Simulation summary

[r2SCAN+rVV10//rev-vdW-DF2] the reaction Ti(CH3)2Cp2* → Ti(CH2)(CH3)Cp2* + H* on Si-terminated TiSi(210) (axes b < c < a) (remark: the same calculation in rev-vdW-DF2 missed its lab check; the barrier may be too low, as DFT didn't follow the whole path): intrinsic activation energy of the surface step, from the adsorbed reactant = 1.11 eV, saddle-point energy with respect to the gaseous reactant = -0.02 eV
[DD-PBE0 on HSE06 geometries] α-Al2O3, Al(i), charge +2, spin 1/2, about C3 symmetry, nucleus: Al with 6 O at 1.91 to 1.99 Å and 1 Al at 2.25 Å, part of the defect, 2.25 Å from the atom with the most spin (remark: this charge is never the stable one; the isotropic part lacks core polarization): a_iso(²⁷Al) = 591 MHz, ²⁷Al dipolar hyperfine coupling b (A_∥ = a_iso + 2b) = 29.3 MHz
[rev-vdW-DF2] Rh_3 on the (101) surface of α-cristobalite SiO2 bearing 4.9 Cl atoms per nm², unreacted on the surface (remark: the same calculation in r2SCAN+rVV10 missed its lab check; rests on an intact structure that is metastable against reacting with the surface; the flat form may be barely stable, or a saddle; the heaped form may be barely stable, or a saddle): energy of the heaped or upright form less the flat-lying form = -0.05 eV
[PBE0-D3(BJ)] gaseous Cu(iPr-amd)2, iPr-amd: N,N'-diisopropylacetamidinato: min. d(Cu-N) (central atom–ligand) = 1.982 Å, longest Cu-N bond length, centre to ligand = 2.010 Å, intrinsic atomic orbital charge on the central Cu = 1.15 e, Bader charge of the central Cu atom = 1.08 e
[B2GP-PLYP-D3(BJ)//ωB97X-D3(BJ)] gas-phase ion-pair formation e⁻ + SbMe3 → SbMe2⁺ + CH3⁻ + e⁻ (remark: not checked against measurements): E_th (thermochemical, 0 K) = 9.96 eV
[r2SCAN ΔSCF on r2SCAN+rVV10 geometries] adsorbate-free Ru(0001), C atom (in C6H6N; bonded to H and 2 C, and to Ru of the surface; C-C 1.43 to 1.44 Å, C-surface Ru 2.49 Å; one of 2 alike) of the adsorbed product of the step aniline → NHPh* + H* (aniline dissociates at a bond to H), adsorbate coverage of 0.99 per nm² (remark: its lab check passed, but had no case like this; the product may have lower forms): C 1s core-level binding energy relative to E_F (calibrated against one experimental peak) = 284.53 eV
[HSE06-D3//r2SCAN+rVV10] HBr adsorbed on bare bixbyite Y2O3(111), coverage 0.52 per nm², reacted: split into Br (on Y) and H (on O), 1 Br-H bond opened (remark: not checked against measurements; other products may be lower): reaction energy for chemisorption from the gas, with reaction at the surface (negative = exothermic) = -3.77 eV
[RPBE//rev-vdW-DF2] Al(acac)(CH3) adspecies on the (110) surface of Al/Rh-terminated RhAl, acac: acetylacetonate (remark: the same calculation in rev-vdW-DF2 missed its lab check): formation energy (reference phases: Al(s), CH4(g), H2O(g), H2(g)) = 5.17 eV
[DFT-PBEsol] hydroxylated bixbyite In2O3(111) surface with 3.4 bridging OH/nm², band of the symmetric Si-C stretch of CH3 bonded to Si (one mode per cell) at the reacting site after the step O-H* + SiMe3(NMe2) → O-SiMe3* + HNMe2, in-plane cell area of 1.8 nm² (remark: the product may have lower forms): average length of the bonds undergoing the stretching vibration = 1.878 Å
[ωB97M-V//ωB97X-D3(BJ)] gaseous Bi(SH)2, name: bis(sulfanyl)bismuth: E(cation//cation) − E(cation//neutral) = -0.43 eV, E(anion, optimized) − E(anion, neutral geometry) = -0.36 eV
[r2SCAN+rVV10] uncovered (111) face of CoSi2 with a terminal silicon–cobalt–silicon trilayer, Mg atom (bonded to 3 C, and to Co and Si of the surface) of intact adsorbed MgCp2, adsorbate coverage of 0.91 per nm² (remark: partly dissociated, with a bond stretched by over 18%): shortest Mg-C bond distance = 2.37 Å, maximum bond distance r_max(Mg–C) = 2.43 Å, Mg–Co(surf) bond length = 2.52 Å, Mg–Si(surf) bond length = 2.86 Å, height along the surface normal, measured from the adsorbate-free slab's topmost heavy atom = 1.9 Å
[r2SCAN+rVV10//rev-vdW-DF2] CH3N(CH2)CH2CHN(C)CH3/CoAl(110) with mixed Al/Co termination (remark: the same calculation in rev-vdW-DF2 missed its lab check; the slab's lower magnetic state isn't used): formation energy relative to CH4(g), NH3(g) and H2(g) = 6.40 eV